{"compound": "Ba₈ZnGa₂", "space_group": "C2/m, #12", "method": "HSEsol", "density of states within about 0.4 eV of the Fermi level [states/eV per atom]": 0.769}